DFT results

compound; symmetry; system; theory; result
distrontium stannate; P4₂/ncm; Fe substitutional on Sn, 1 in 4; r2SCAN+SOC; "net spin magnetization integrated over the cell 3.998 μ_B; maximum site-projected spin moment 3.373 μ_B; max. abs. orbital moment on a single atom 0.010 μ_B"
cristobalite-like GeSe2; I-42d; Ta substituting for Ge, 1 in 10; r²SCAN; "net spin magnetization integrated over the cell 0.999 μ_B; maximum site-projected spin moment 0.496 μ_B"